When the vacancy-carbon pair (v$_{\mathrm{O}}$–C$_{\mathrm{O}}$) in α-aluminum oxide (charge -1, spin 1/2, about C1 symmetry, nucleus: Al with 5 O at 1.86 to 1.97 Å, with the most spin) is calculated with HSE06 (remark: the isotropic part lacks core polarization), the isotropic ²⁷Al hyperfine coupling a is 330 MHz and the axial ²⁷Al hyperfine coupling b (A∥ = a + 2b) is 20.0 MHz.